* CH3O adlayer on the Si/Ti-terminated C54-TiSi2(131) surface (a < b < c), slab cell with a surface area of 1.11 nm²: r2SCAN+rVV10//rev-vdW-DF2 (remark: not checked against measurements) mean formation energy per adsorbate (0.9 per nm², against CH4(g), H2O(g) and H2(g)) -0.57 eV, mean formation energy per adsorbate (2.7 per nm², against CH4(g), H2O(g) and H2(g)) -0.57 eV, mean formation energy per adsorbate (5.4 per nm², against CH4(g), H2O(g) and H2(g)) -0.26 eV, mean formation energy per adsorbate (6.3 per nm², against CH4(g), H2O(g) and H2(g)) -0.15 eV, mean formation energy per adsorbate (9.0 per nm², against CH4(g), H2O(g) and H2(g)) 0.03 eV, mean formation energy per adsorbate (10.0 per nm², against CH4(g), H2O(g) and H2(g)) 0.21 eV
* adlayer of NiCp on Al/Ni-terminated NiAl(110), slab cell with a surface area of 0.94 nm²: optB88-vdW//rev-vdW-DF2 (remark: not checked against measurements) mean formation energy per adsorbate (1.1 per nm², against Ni(s), CH4(g) and H2(g)) 4.93 eV, mean formation energy per adsorbate (2.1 per nm², against Ni(s), CH4(g) and H2(g)) 4.97 eV, mean formation energy per adsorbate (3.2 per nm², against Ni(s), CH4(g) and H2(g)) 5.13 eV, mean formation energy per adsorbate (4.3 per nm², against Ni(s), CH4(g) and H2(g)) 5.39 eV
* layer of adsorbed SiF on Ni/Si-terminated NiSi(010) (lattice parameters b < a < c), slab cell with a surface area of 1.16 nm²: RPBE//rev-vdW-DF2 (remark: not checked against measurements; the surface itself rearranges; at best metastable in rev-vdW-DF2; a forced packing, past saturation) mean formation energy per adsorbate (13.9 per nm², against HF(g), SiH4(g) and H2(g)) -0.63 eV
* adlayer of TiCp on Si-terminated TiSi(210) (axes b < c < a), slab cell with a surface area of 1.95 nm²: optB88-vdW//rev-vdW-DF2 (remark: not checked against measurements; at best metastable in rev-vdW-DF2) mean formation energy per adsorbate (4.6 per nm², against Ti(s), CH4(g) and H2(g)) 4.54 eV